First-principles data

[r2SCAN] ScPtSi (Pnma): net magnetization = 0.00 Bohr magnetons per atom
[PBEsol, for the best-conducting or the mean polarisation] Sr2Rh12Sn7 (P-6), wavelength: 633, thickness: 10 (remark: above a zero of ε1 at 0.79 eV that is too damped to count): energy ħω_pl of the lowest plasma resonance (highest-conductivity or mean polarisation) = 13.31 eV
[r2SCANh] Ca5Ta4O15 (P-3c1): high-frequency dielectric constant ε∞ = 4.06, wavenumber of the lowest optical phonon at the Γ point = -119 cm^-1, highest Γ-point phonon frequency including LO–TO splitting = 945 cm^-1
[r2SCAN] ZrSn2O6 (P-31m): bulk modulus B0 = 202 GPa